Calculated properties

rev-vdW-DF2 run on (101) surface of α-cristobalite SiO2 with 4.9 Q³ silanols/nm², band of the skeletal bend at B bonded to two Cl and O (one mode per cell) at the reacting site after the step O-H* + BCl3 → O-BCl2* + HCl, simulation cell of 1.6 nm² (remark: not checked against measurements; the product may have lower forms; less sure, as it couples to atoms that were held) finished: IR band intensity per simulation cell (electric field along the surface normal) = 0.3 km/mol